First-principles data

When the aqueous cleavage of the Ge-Ge bond of Ge(SiH3)2(OH)-GeH3 (a cluster model of SiGe) by HF2⁻ (3 further explicit waters, etchant at 1 mol/L, direct path with no adduct) is calculated with r²SCAN-D4/SMD//B3LYP-D4 (remark: this method missed its lab check; in ωB97M-V/SMD it lies below a neighboring minimum, so is no barrier from that side), the Gibbs energy of the third transition state relative to the separated reactants (H transfer, 25 °C) is 109.6 kJ/mol. When Si(GeH3)2(OH)-H + OH⁻ (aqueous Si-H cleavage, SiGe cluster model) (3 further explicit waters, etchant at 1 mol/L, associative path) is calculated with PBE0-D3(BJ)/SMD//B3LYP-D4 (remark: this method missed its lab check; in ωB97M-V/SMD it lies below a neighboring minimum, so is no barrier from that side), the Gibbs energy of the third transition state relative to the separated reactants (H transfer, 25 °C) is 18.6 kJ/mol. When Si–Si bond breaking by HF attack on Si(SiH3)F2-SiH3 in water (cluster model for Si) (6 further explicit waters, etchant at 1 mol/L, associative path) is calculated with ωB97M-V/SMD//B3LYP-D4 (remark: this method missed its lab check; in ωB97M-V/SMD it lies below a neighboring minimum, so is no barrier from that side), the Gibbs energy of the third transition state relative to the separated reactants (2 H transfers, 25 °C) is 54.1 kJ/mol. When the aqueous cleavage of the Si-Ge bond of Si(OSiH3)3-GeH3 (a cluster model of SiGe under its native oxide) by HF (3 further explicit waters, etchant at 1 mol/L, associative path) is calculated with r²SCAN-D4/SMD//B3LYP-D4 (remark: this method missed its lab check; in ωB97M-V/SMD it lies below a neighboring minimum, so is no barrier from that side), the Gibbs energy of the third transition state relative to the separated reactants (H transfer, 25 °C) is 26.2 kJ/mol. When the aqueous cleavage of the Sc-N bond of Sc(OH)2(H2O)-NHSc(OH)2(H2O) (a cluster model of ScN) by H3PO4 (3 further explicit waters, etchant at 1 mol/L, a path on which the metal first binds the new group) is calculated with PBE0-D3(BJ)/SMD//B3LYP-D4 (remark: this method missed its lab check; no saddle was found, so a constrained structure stands in for it; includes the metal's uptake of water; the metal may hold too few waters; forms with a further bridge, which can be much lower, were left out), the Gibbs energy of the third transition state relative to the separated reactants (Sc-N breaks, 25 °C) is -79.7 kJ/mol. We ran LC-ωPBE-D3(BJ)/SMD//B3LYP-D4 on Si–O bond cleavage in Si(OH)F2-OSiH3 (a cluster model of SiO2) by HF2⁻ in aqueous solution (3 further explicit waters, etchant at 1 mol/L, associative path) (remark: this method missed its lab check; in ωB97M-V/SMD it lies below a neighboring minimum, so is no barrier from that side) and found that its Gibbs energy of the third transition state relative to the separated reactants (H transfer, 25 °C) is 9.7 kJ/mol. When the aqueous cleavage of the Si-O bond of SiF3-OSO2OH (a cluster model of SiO2 in sulfuric acid) by F⁻ (3 further explicit waters, etchant at 1 mol/L, associative path) is calculated with ωB97M-V/C-PCM//B3LYP-D4 (remark: this method missed its lab check; in ωB97M-V/SMD it lies below a neighboring minimum, so is no barrier from that side), the Gibbs energy of the third transition state relative to the separated reactants (2 H transfers, 25 °C) is -100.5 kJ/mol. We ran PBE0-D3(BJ)/SMD//B3LYP-D4 on the splitting of the silicon–nitrogen bond of Si(OH)2-NH in the Si(OH)2NH(SiH2NH)2 ring, a molecular model of silicon nitride, on reaction with H3PO4 in water (3 further explicit waters, etchant at 1 mol/L, associative path) (remark: this method missed its lab check) and found that its Gibbs energy of the third transition state relative to the separated reactants (Si-N breaks, 25 °C) is 20.2 kJ/mol and its Gibbs energy of the product complex relative to the separated reactants (25 °C) is -52.5 kJ/mol. When bond-breaking attack by two HF on the Si–O bond of the low-k SiOCH model cluster Si(CH3)(OH)2–OSiH3 in water (3 further explicit waters, etchant at 1 mol/L, its parts already together, associative path) is calculated with LC-ωPBE-D3(BJ)/SMD//B3LYP-D4 (remark: this method missed its lab check; in ωB97M-V/SMD it lies below a neighboring minimum, so is no barrier from that side), the Gibbs energy of the third transition state relative to the separated reactants (Si-O breaks, 25 °C) is 52.0 kJ/mol. We ran PBE0-D3(BJ)/SMD//B3LYP-D4 on the aqueous cleavage of the Si-O bond of SiF3-OB(OH)2 (a cluster model of borosilicate glass) by HF (3 further explicit waters, etchant at 1 mol/L, associative path) (remark: this method missed its lab check; in ωB97M-V/SMD it lies below a neighboring minimum, so is no barrier from that side) and found that its Gibbs energy of the third transition state relative to the separated reactants (H transfer, 25 °C) is 8.7 kJ/mol. We ran ωB97M-V/SMD//B3LYP-D4 on the aqueous Si(GeH3)(OH)2-GeH3 + HF reaction (Si–Ge cleavage, SiGe cluster model) (3 further explicit waters, etchant at 1 mol/L, associative path) (remark: this method missed its lab check; in ωB97M-V/SMD it lies below a neighboring minimum, so is no barrier from that side) and found that its Gibbs energy of the third transition state relative to the separated reactants (H transfer, 25 °C) is 33.0 kJ/mol. When the aqueous cleavage of the In-O bond of In(OH)2(H2O)-OZn(OH)(H2O)2 (a cluster model of an oxide of In, Ga, Zn or Sn, such as IGZO or ITO) by HF with H3O⁺ (3 further explicit waters, etchant at 1 mol/L, its parts already together, a path on which the metal first binds the new group) is calculated with PBE0-D3(BJ)/SMD//B3LYP-D4 (remark: this method missed its lab check; in ωB97M-V/SMD it lies below a neighboring minimum, so is no barrier from that side; includes the metal's uptake of water; the metal may hold too few waters; forms with a further bridge, which can be much lower, were left out), the Gibbs energy of the third transition state relative to the separated reactants (In-O breaks, 25 °C) is -61.0 kJ/mol. We ran LC-ωPBE-D3(BJ)/SMD//B3LYP-D4 on the aqueous cleavage of the Si-O bond of SiF3-OSO2OH (a cluster model of SiO2 in sulfuric acid) by water (helped by H3PO4) (3 further explicit waters, etchant at 1 mol/L, associative path) (remark: this method missed its lab check; in ωB97M-V/SMD it lies below a neighboring minimum, so is no barrier from that side) and found that its Gibbs energy of the third transition state relative to the separated reactants (H transfer, 25 °C) is -61.5 kJ/mol. We ran ωB97M-V/C-PCM//B3LYP-D4 on the aqueous cleavage of the Si-H bond of Si(OSiH3)(SiH3)(OH)-H (a cluster model of silicon with oxygen) by OH⁻ (3 further explicit waters, etchant at 1 mol/L, associative path) (remark: this method missed its lab check; in ωB97M-V/SMD it lies below a neighboring minimum, so is no barrier from that side) and found that its Gibbs energy of the third transition state relative to the separated reactants (H transfer, 25 °C) is 2.6 kJ/mol. We ran ωB97M-V/SMD//B3LYP-D4 on the Si(NHSiH3)2F-NHSiH3 + H3PO4 reaction in water (Si–N bond breaking, silicon nitride cluster model) (3 further explicit waters, etchant at 1 mol/L, associative path) (remark: this method missed its lab check) and found that its Gibbs energy of the third transition state relative to the separated reactants (Si-N breaks, 25 °C) is 10.0 kJ/mol and its Gibbs energy of the product complex relative to the separated reactants (25 °C) is -29.4 kJ/mol. We ran ωB97M-V/SMD//B3LYP-D4 on Ta–O bond cleavage in TaO(OH)2-OTaO(OH)2 (Ta2O5 cluster model) by two HF molecules in aqueous solution (3 further explicit waters, etchant at 1 mol/L, its parts already together, a path on which the metal first binds the new group) (remark: this method missed its lab check; in ωB97M-V/SMD it lies below a neighboring minimum, so is no barrier from that side; includes the metal's uptake of water; the metal may hold too few waters; forms with a further bridge, which can be much lower, were left out) and found that its Gibbs energy of the third transition state relative to the separated reactants (2 H transfers, 25 °C) is -104.0 kJ/mol and its Gibbs energy of the sixth transition state relative to the separated reactants (Ta-O breaks, 25 °C) is -114.3 kJ/mol.